DFT results

| formula | space group | case | functional | remark | result |
|---|---|---|---|---|---|
| rhombohedral antimony triselenide (0001) surface | R-3c | outermost layer Sb, subsurface 3 Se | r2SCAN+rVV10 | - | mean tensile surface stress (τ11 + τ22)/2 1.0 N/m |
| ruthenarsenite (ruthenium arsenide) | - | (101) face, outermost layer As, subsurface As and 2 Ru | r²SCAN | - | surface relaxation Δz of the outer As atoms (relative to the slab center, outward positive) -0.09 Å |
| eta-AuSn4 | Ccce | dilute Ga solute | r²SCAN | it replaces Sn | enthalpy of solution at saturation 0.16 eV; volume difference relative to the pure host -7.9 Å³ per solute atom |
| Ba4Ag3Ga | Pmm2 | (100) surface, ending in half a plane of Ba2Ag2 over Ba2AgGa | r²SCAN | - | workfunction 2.44 eV |
| Zr2O(AsO4)2 | C2/m | (001) surface, ending in ZrO3 over OAs | r²SCAN | - | offset of the empty surface band minimum below the bulk CBM 0.44 eV; mean tensile surface stress (τ11 + τ22)/2 0.8 N/m |
| tetragonal Mo1 O6 Sc1 Zr1 (110) surface | P4_2nm | outermost layer O, subsurface 2 O | r2SCAN+U | - | calculated band gap at the surface 1.50 eV |
| monoclinic cesium bisulfate (100) surface | P2_1/c | outermost layer O, subsurface O and Cs, from the bulk band edges | HSE06 | - | EA 0.76 eV |
| monoclinic F6 In1 Ir1 | C2/m | - | r2SCAN+rVV10 | - | depth of the monolayer conduction band minimum below the vacuum level 4.52 eV; layer thickness between outermost atomic planes 2.55 Å; repeat distance per layer in the bulk 4.01 Å; closest atomic contact between neighboring layers 2.76 Å |
| rhombohedral Cu2 Si1 Sr1 (0001) surface | R-3m | outermost layer Sr, subsurface Cu | r²SCAN | - | workfunction 3.14 eV |
| trigonal Sm2O2(CN2) | P-3m1, #164 | substitutional Mg on the Sm site | r2SCAN with HSE06 band edges | further charges may be stable | 300 K emission peak width (FWHM) for capture of a CBM electron by the 0 charge state 0.54 eV |
| orthorhombic Ga1 Nb5 (110) surface | Cmmm | outermost layer half a plane of Ga, subsurface Nb | r²SCAN | - | surface relaxation Δz of the outer Ga atoms (relative to the slab center, outward positive) -0.28 Å |
| trigonal Ba1 F6 Zn2 (10-10) surface | P-31m | outermost layer half a plane of BaF2, subsurface Zn, from the bulk band edges | r²SCAN | - | E_vac − E_VBM 7.64 eV |